PBE0-D3(BJ) predicts that the gas-phase reaction Rh(EtCp)(cod) → RhH(cod) + cyclo[C(CHCH3)CHCHCHCH] (cod: 1,5-cyclooctadiene) has a ν_imag of the transition state (magnitude) of 1144 cm^-1, a d(C–H) at the transition state for the bond being cleaved of 1.788 Å, a d(Rh–C) at the transition state for the bond being cleaved of 2.146 Å and a rhodium-hydrogen distance in the activated complex (bond being formed) of 1.847 Å.
PBE0-D3(BJ) predicts that gaseous Mn(MeCp)2 (remark: a ground state's spin is unsure) has an electric dipole moment of 0.94 D, a highest occupied molecular orbital (HOMO) energy of -5.18 eV, a calculated ΔE_HOMO-LUMO of 4.11 eV, a zero-point vibrational energy (ZPVE) of 589.9 kJ mol⁻¹, a standard-state entropy at 298 K of 447 J/(mol K) and a harmonic IR peak position of the most intense band of 3046 cm^-1.